At the PBEsol level, tetragonal YMn₂Ga₂C (P4/mmm) (remark: without LO-TO splitting) shows a highest zone-center phonon of 609 cm-1.
At the LDA+SOC level, HfTe2 (P63mc) (at 1.5 GPa) shows a density of states within about 0.2 eV of the Fermi level of 0.327 states/eV per atom.
At the WC level, orthorhombic InGaB₂Sb₄ (Amm2) (remark: doubtful: it includes the strain energy of another functional's geometry) shows a formation energy of 0.34 eV/atom.
At the HSE06 level, Sc2MoO6 (I-42m) shows a theoretical smallest direct gap of 4.911 eV.
According to r2SCAN+rVV10, Al2SSe2 (I41md) has a theoretical band gap of 3.02 eV.
At the HSE06 level, rhombohedral Co₃IrSb₄Te₄ (R3) shows a highest zone-centre vibration of the computed cell of 262.7 cm⁻¹ and an energy of mixing from IrSbTe and CoSbTe in the P213 structure of 6.345 meV/atom.
According to OFR2, orthorhombic ZrV₃C₄ (Pmmm) has a volume of 9.9 Å³/atom.
At the HSE06 level, rhombohedral CdAl₄Sb₄S (R3m) shows a lowest optical phonon at the zone centre (negative if imaginary) of 35.19 cm⁻¹.
At the PBEsol level, triclinic Na₂BeGeSe₃S (P1) (+1.5% biaxial strain parallel to (001), zero out-of-plane strain) shows an energy relative to the unstrained cell of 2.814 meV/atom and a mean in-plane stress, positive in tension of 1.276 GPa.
At the N12 level, NbPt3 (Pm-3m) (remark: without LO-TO splitting) shows a highest zone-center phonon of 164 cm-1.
At the r2SCAN+D3(BJ)-ATM level, BaSr2Mg2O5 (C2/m) shows a mean electronic relative permittivity of 3.655 and a long-wavelength refractive index (mean over directions) of 1.912.
According to PBEsol, tetragonal YGaO₂S (P4mm) has a formation energy of -2.40 eV/atom.
According to HSE06, trigonal RbAg₃Se₂ (P-3m1) (using the CsAg₃Se₂ cell parameters) has a theoretical smallest direct gap of 2.991 eV.
According to SevenNet-l3i5 (machine-learned potential), tetragonal In₂Ga₃Sb₅ (I-4m2) has an elastic constant C44 of 17.72 GPa, a Poisson's ratio (Hill average) of 0.274, a Vickers hardness (empirical estimate) of 2.272 GPa, a longitudinal speed of sound in a polycrystal of 3.005 km/s, a transverse speed of sound in a polycrystal of 1.676 km/s and an elastic Debye temperature of 174.1 K.
According to HSE06, AgSeO3 (P21/m) (+3% biaxial strain in the (001) plane) has a volume of 13.3 Å³/atom.
At the r2SCAN level, trigonal ZrSn₂S₅Se (P3m1) shows a theoretical band gap of 0.81 eV.
At the LDA level, Au2SnSb (R-3m) (remark: doubtful: it includes the strain energy of another functional's geometry) shows a formation energy of -0.01 eV/atom.
At the PET-OMat-S (machine-learned potential) level, rhombohedral RuCuBi₂O₆ (R3) (remark: not the ground state) shows a volume of 14.0 Å³/atom.
At the LDA level, NbPt4 (I4/m) shows a density of states within about 0.2 eV of the Fermi level of 0.978 states/eV per atom.
At the HSE06 level, tetragonal CaSr₃S₄ (P4/mmm) shows a lowest optical phonon at the zone centre (negative if imaginary) of 65.08 cm⁻¹.
According to PBEsol, rhombohedral SrAsH (R3m) has an electron effective mass of 0.34 m_e.
According to HSE06, monoclinic CsSbO₂ (C2/c) (using the RbSbO₂ cell parameters) has a theoretical band gap of 3.38 eV.
At the QSGW level, trigonal SrZnAsH (P3m1) shows a theoretical smallest direct gap of 2.683 eV.
At the rVV10 level, trigonal Hf₂VS₃Te₃ (P3m1) shows a density of 6.449 g/cm³, a mean distance to the nearest neighbour of 2.668 Å, a lattice constant a of 3.729 Å, a lattice constant c of 18.96 Å and a mean distance from the V site to its 3 nearest neighbours of 2.396 Å.
At the RS-DDH level, tetragonal RbIn₄I₅ (I4/m) shows a theoretical band gap of 2.67 eV.
According to HSE06, cubic Ir₂SnPb₃ (Pn-3m) (applied [001]–[110] shear of +3%) has a theoretical band gap of 0.00 eV.
According to Stillinger-Weber (force field), rhombohedral CdZn₃S₃Se (R3m) (applied [0001]–[11-20] shear of +3%) has an energy relative to the unstrained cell of 1.957 meV/atom and a shear stress of 0.958 GPa.
At the PBEsol level, tetragonal RbInTe₂ (I4/mcm) shows a density of 5.360 g/cm³, a mean distance to the nearest neighbour of 3.037 Å, a lattice constant a of 8.764 Å, a lattice constant c of 7.349 Å and a mean distance from the Rb site to its 10 nearest neighbours of 3.716 Å.
At the optPBE-vdW level, alpha-magnesium chloride (R-3m) (applied [1-100]–[11-20] shear of +5.4%) shows an energy relative to the unstrained cell of 5.489 meV/atom and a shear stress of 1.421 GPa.
At the TPSSh level, orthorhombic Cs₂PbO₃ (Cmc2₁) shows a theoretical band gap of 2.59 eV.
At the PBEsol level, orthorhombic Mg₅Au₃ (Cmmm) shows a formation energy of -0.49 eV/atom.
According to r2SCAN, Lu4N2O3 (C2/m) has a hole mass (harmonic mean over directions) of 2.278 m_e.